Simulation summary

According to a mean-field microkinetic model on RPBE//rev-vdW-DF2 (worse than guessing on published processes), thermal ALD of Pt on Pt(111) using Pt(acac)2 and H<sub>2</sub>O (doses: 10 Pa for 2 s then 100 Pa for 10 s, with 5 s purges, acac: acetylacetonate) (remark: this model missed its lab check; the model has no sink for the precursor's carbon, so any that stays limits growth; no growth of Pt; that may be false, as this functional puts deposition too far uphill) has a net growth per cycle (GPC) of Pt at 100 °C of 0.00 atoms/nm², a net growth per cycle (GPC) of Pt at 200 °C of 0.00 atoms/nm², a net growth per cycle (GPC) of Pt at 300 °C of 0.00 atoms/nm² and a net growth per cycle (GPC) of Pt at 400 °C of 0.00 atoms/nm².